Simulation summary

Formula	Space group	Case	Theory	Remark	Thermopower at room temperature for a doping level of 1e+18 cm⁻³ [μV K⁻¹]	Thermopower at room temperature for a doping level of 1e+19 cm⁻³ [μV K⁻¹]	Thermopower at room temperature for a doping level of 1e+20 cm⁻³ [μV K⁻¹]	Thermopower at room temperature for a doping level of 1e+21 cm⁻³ [μV K⁻¹]
HfTi3O8	P-1	electrons	HSE06+SOC	The electrons are so heavy that they may hop rather than move in bands, which the calculation assumes	-757	-558	-360	-168